Simulation summary

| Formula | Symmetry | Functional | Result | observed |
|---|---|---|---|---|
| Fe3Pt | P4/mmm | WC | DOS within ~0.2 eV of EF 0.979 states/eV per atom; Fermi velocity averaged over the Fermi surface 2.538 10⁵ m/s; spin polarisation near the Fermi level -58.30 %; maximum spin magnetic moment on a single atom 2.806 μ_B | Fe3Pt (Cu3Au type, Pm-3m): ordered moment = 2.7 μB (for Fe, 4.2 K, atomically ordered) |
| Ti2MoNi | Fm-3m | WC | DOS within ~0.2 eV of EF 0.533 states/eV per atom; Fermi velocity averaged over the Fermi surface 3.384 10⁵ m/s | - |